Compound & Symmetry & Case & Theory & Remark & Result \\
\hline
Au₂YCaGe₂ & P3̄m1 & - & HSE06 hybrid DFT & without LO-TO splitting & highest optical phonon frequency at Γ 200 cm⁻¹ \\
ordered AgIn₀.₅Ga₀.₅ & P4/mmm & at the lattice parameters of Mg₂InGa & HSE06 hybrid DFT & - & calculated bandgap energy 0.0 eV \\
ScPdCu4 & F-43m & - & SCAN+rVV10 & - & heat of formation -0.4 eV/atom \\
AgYCaSrSe₄ & P2/m & (001) in-plane biaxial strain of -0.8% & DFT (PBEsol) & - & volume 25 Å^3/atom \\